Calculations on a defect pair of Si-site P and a native O interstitial in alpha-quartz SiO$_{2}$ [P3$_{2}$21] (charge +1, C1 symmetry, local vibrational mode: the 2nd highest of 2, shared by the defect's P and O, in a phonon gap) with r2SCAN yield a mode kinetic energy fraction on the defect O of 0.34, a fractional contribution to the kinetic energy of the mode from one oxygen atom located 1.47 Å from the defect oxygen of 0.32, a mode kinetic energy fraction on the defect P of 0.20 and a vibration angle of the defect's O atom with respect to the c-axis of 81 °.
With r2SCAN, we obtain for interstitial C next to interstitial C in 4H-SiC [P63mc] (4H polytype, charge 0, Cs symmetry, local vibrational mode: the 7th highest of 7, mostly of atoms other than the defect's C and C, in a phonon gap) a fraction of the mode's kinetic energy on the other of the two defect C atoms of 0.03.
With r2SCAN, we obtain for Be on Ga's site next to O on N's site in wurtzite GaN [P63mc] (charge 0, C3v symmetry, local vibrational mode: the 2nd highest of 4, 2-fold degenerate, in a phonon gap) a mode kinetic energy fraction on the defect O of 0.70, a kinetic energy fraction of the mode localised on the largest contributor of the 3 Ga neighbours at 1.96 Å from the defect O of 0.02, a fraction of the mode's kinetic energy on a Ga atom 1.96 Å from the defect's O atom (2nd largest fraction among 3 such atoms) of 0.02, a 3rd highest kinetic energy distribution (KED) fraction among the 3 gallium atoms 1.96 Å from the defect's oxygen of 0.02, a kinetic energy distribution (KED) fraction for the more strongly contributing of 2 N atoms located 1.73 Å from the defect Be of 0.02 and a mode kinetic energy fraction on N at 1.73 Å from the defect Be atom (lower value of 2 such neighbors) of 0.02.
With r2SCAN, we obtain for a defect pair of In at a substitutional site and a C interstitial in Si-I (charge -1, Cs symmetry, local vibrational mode: the 3rd highest of 3, mostly of atoms other than the defect's C) a kinetic energy fraction of the mode localized on the larger contributor of the 2 Si neighbors at 1.78 Å from the defect C of 0.34, a lower of the kinetic energy distribution (KED) fractions for the 2 silicon atoms 1.78 Å from the defect's carbon of 0.33 and a kinetic energy distribution (KED) fraction for one silicon atom 1.76 Å from the defect's carbon of 0.19.
Calculations on a defect pair of Hf-site Ba and Hf-site Si in monoclinic HfO$_{2}$ [P2$_{1}$/c] (charge -2, C1 symmetry, local vibrational mode: the 2nd highest of 2, mainly a stretch of O-Si) with r2SCAN yield a fraction of the mode's kinetic energy on one O atom 1.64 Å from the defect Si atom of 0.54 and a mode kinetic energy fraction on the defect Si of 0.31.
With r2SCAN, we obtain for a defect pair of Si-site Mg and a Si antisite on the N site in β-Si$_{3}$N$_{4}$ (charge +3, C1 but nearly Cs symmetry, local vibrational mode: the 2nd highest of 2, mostly of atoms other than the defect's Si, in a phonon gap) (remark: may depend on the cell's size and k-points; may lie within the host's longitudinal optical band) a fraction of the mode's kinetic energy on one N atom 1.90 Å from the defect Si atom of 0.58, a fraction of the mode's kinetic energy on one N atom 1.67 Å from the defect Si atom of 0.05, a kinetic energy distribution (KED) fraction for the more strongly contributing of 2 N atoms located 1.73 Å from the defect Si of 0.02 and a mode kinetic energy fraction on N at 1.73 Å from the defect Si atom (lower value of 2 such neighbors) of 0.02.